normal spinel MgAl2O4, biaxially strained by -1.6% in the (111) plane; optB88-vdW; calculated direct gap E_g,dir: 5.748 eV
ScGa4AlN6 (space group #156); DD-RSH-CAM; calculated direct gap E_g,dir: 3.777 eV
Pb3ZnSTe3 (space group Amm2); PBEsol; calculated direct gap E_g,dir: 0.557 eV
cassiterite (SnO2), -3% uniaxial strain parallel to [110]; GLLB-SC; calculated direct gap E_g,dir: 3.306 eV; vs observed: unstrained SnO2 (rutile, P42/mnm): band gap 3.59 eV
Cs2CuAuI6 (space group #139); PBEsol; calculated direct gap E_g,dir: 0.660 eV
NaSbW2O8 (space group I-4); SCAN; calculated direct gap E_g,dir: 3.175 eV
Cs2KZrOBr5 (space group I4mm); RS-DDH; calculated direct gap E_g,dir: 5.631 eV
HgTe (space group F-43m); r2SCANh; calculated direct gap E_g,dir: 0.197 eV; vs observed: band gap 0.0 eV (300 K)
NaLi2Ta3O6 (space group #8); HSE06; calculated direct gap E_g,dir: 2.793 eV; m_h* (harmonic average over directions): 0.674 m0
Al5P2Sb3 (space group I-4m2); PBEsol; calculated direct gap E_g,dir: 0.617 eV
Bi2O2S (space group #15); WC; calculated direct gap E_g,dir: 1.501 eV
ScGaAu2O6 (space group P2/m); AM05; calculated direct gap E_g,dir: 0.982 eV